Calculated properties

| Crystal | Method | Remark | Result |
|---|---|---|---|
| W-site Si in free-standing 2H-WS2 single layer | r2SCAN+rVV10 | a lower bound, as the guest's own compounds aren't counted; not checked against measurements | formation energy at q = 0 under tungsten-rich conditions with diamond-cubic silicon as the Si source 4.16 eV; formation energy at q = 0 under sulfur-rich conditions with diamond-cubic silicon as the Si source 1.61 eV |
| C on B's site beside C on N's site in free-standing monolayer h-BN | rev-vdW-DF2 | a lower bound, as the guest's own compounds aren't counted; not checked against measurements | neutral formation energy, B-rich, with C from graphite 2.13 eV; neutral formation energy, N-rich, with C from graphite 2.13 eV |
| In on Se's site in free-standing monolayer 2H-WSe2 | rev-vdW-DF2 | a lower bound, as the guest's own compounds aren't counted; not checked against measurements | E^f[D^0] at the W-rich limit, with solid In as the In reservoir 2.23 eV; E^f[D^0] at the Se-rich limit, with solid In as the In reservoir 2.97 eV |
| Se-site Ti in free-standing 2H-MoSe2 single layer | r2SCAN+rVV10 | a lower bound, as the guest's own compounds aren't counted; not checked against measurements | E_f(q = 0), Mo-rich, μ_Ti = μ(hcp Ti) 1.52 eV; E_f(q = 0), Se-rich, μ_Ti = μ(hcp Ti) 2.54 eV |
| Cl substitutional at the O site of freestanding single-layer SnO | r2SCAN+rVV10 | the same atoms are lower as another defect; not checked against measurements | formation energy when neutral (from Cl2 gas and O2 gas) 2.89 eV |
| Sn_Mo+V_S defect complex in free-standing 2H-MoS2 single layer | r2SCAN+rVV10 | a lower bound, as the guest's own compounds aren't counted; not checked against measurements | neutral defect formation energy under Mo-rich conditions, with μ_Sn referenced to α-Sn 5.67 eV; neutral defect formation energy under S-rich conditions, with μ_Sn referenced to α-Sn 4.29 eV |
| Cl on O's site in free-standing monolayer BiOCl | HSE | the same atoms are lower as another defect; not checked against measurements | formation energy when neutral (from Cl2 gas and O2 gas) 3.30 eV |
| Ge substitutional at the Se site of freestanding single-layer InSe | r2SCAN+rVV10 | a lower bound, as the guest's own compounds aren't counted; not checked against measurements | formation energy at q = 0 under indium-rich conditions with diamond-cubic germanium as the Ge source 1.79 eV; formation energy at q = 0 under selenium-rich conditions with diamond-cubic germanium as the Ge source 2.98 eV |
| an adatom of H on free-standing monolayer 1T-HfSe2 | r2SCAN+rVV10 | depends on the cell's size; not checked against measurements | formation energy of the neutral defect relative to gas-phase H2 1.18 eV |
| pair of neighboring S vacancies in the same atomic plane of a freestanding GaS monolayer | rev-vdW-DF2 | not checked against measurements | ΔHf for q = 0 with α-S as the reservoir 5.20 eV; E_form of the neutral defect, Ga-rich 2.64 eV; E_form of the neutral defect, S-rich 5.20 eV |
| In substitutional at the Si site of freestanding single-layer MoSi2N4 | rev-vdW-DF2 | a carrier spreads over the cell; not checked against measurements | formation energy when neutral (from solid In and diamond-structure Si) 4.41 eV |
| Cl substitutional at the Te site of freestanding single-layer GaTe | r2SCAN+rVV10 | not checked against measurements | E_form (neutral, Cl2(g) and Te(s) reservoirs) 0.23 eV |
| I_S point defect in suspended monolayer 1T-SnS2 | HSE | not checked against measurements | neutral-defect formation energy with μ_I from solid I and μ_S from α-S 0.98 eV |
| Te-site In in free-standing 2H-MoTe2 single layer | HSE | a lower bound, as the guest's own compounds aren't counted; not checked against measurements | E^f[D^0] at the Mo-rich limit, with solid In as the In reservoir 1.88 eV; E^f[D^0] at the Te-rich limit, with solid In as the In reservoir 2.38 eV |
| Cl_S point defect in suspended monolayer 1T-HfS2 | rev-vdW-DF2 | depends on the cell's size; a lower bound, as the guest's own compounds aren't counted; not checked against measurements | neutral-state formation energy, Hf-rich, relative to Cl2 gas for Cl -2.70 eV; neutral-state formation energy, S-rich, relative to Cl2 gas for Cl -0.35 eV |